First-principles data

compound  space group  method  result
LuInO2F2  Pc  r2SCAN  highest zone-centre vibration of the computed cell 630.4 cm⁻¹; energy of mixing from InOF and LuOF in the P21/c structure 21.22 meV/atom
Fe2OsP8Ru  C2/m, no. 12  SevenNet-0 (machine-learned potential)  highest zone-centre vibration of the computed cell 398.1 cm⁻¹; energy of mixing from RuFeP4 and OsFeP4 in the P2/m structure -2.012 meV/atom
Bi2La2O4SSe  Pm, no. 6  r2SCAN  highest zone-centre vibration of the computed cell 440.9 cm⁻¹; energy of mixing from LaBiO2Se and LaBiO2S in the P21/m structure 2.863 meV/atom
GaO6Sc3  R-3, no. 148  PBEsol  highest zone-centre vibration of the computed cell 675.5 cm⁻¹